Task: estimate the r2SCAN result for Li6SbBi [R-3m] (+0.5% biaxial strain in the (0001) plane) (remark: doubtful).
Answer: shortest bond length from Li to its first coordination sphere 2.823 Å and first-shell Li bond distance (max.) 2.888 Å

Q: What does PBE give for monoclinic Li2ZrO3 [C2/c]?
A: The shortest bond length from Li to its first coordination sphere is 2.055 Å and the first-shell Li bond distance (max.) is 2.438 Å.

Q: What does PBEsol give for monoclinic Li4Cl3Br [No. 12]?
A: The shortest bond length from Li to its first coordination sphere is 2.499 Å and the first-shell Li bond distance (max.) is 2.649 Å.

Task: estimate the PBEsol result for monoclinic MgLi4GeO4 [No. 12].
Answer: shortest bond length from Li to its first coordination sphere 1.912 Å and first-shell Li bond distance (max.) 2.200 Å

Q: What does r2SCAN give for LiZn2O3 [C2/c]?
A: The shortest bond length from Li to its first coordination sphere is 2.100 Å and the first-shell Li bond distance (max.) is 2.137 Å.

Q: What does PBEsol give for LiCrS2 [C2/m]?
A: The shortest bond length from Li to its first coordination sphere is 2.538 Å and the first-shell Li bond distance (max.) is 2.566 Å.